First-principles data

| Formula | Case | Method | Remark | IR intensity per cell from the dynamic dipole normal to the surface [km/mol] |
|---|---|---|---|---|
| (101) surface of α-cristobalite SiO₂ with 4.9 Q³ silanols/nm² | band of the bend of OH bonded to Si (mixed with the Si-O stretch of OH bonded to Si; the lower in wavenumber of 2 such; one mode per cell) at the reacting site after the step O-Hf(C5H5)(OH)2* + H2O → O-Hf(OH)3* + CpH (earlier: HfCp(NMe2)3 binds at O-H and loses NMe2 as HNMe2, then H2O replaces the grafted group's NMe2 with OH, releasing HNMe2 (twice)), 1.6 nm² supercell | r2SCAN+rVV10 | not checked against measurements; the product may have lower forms | 14 |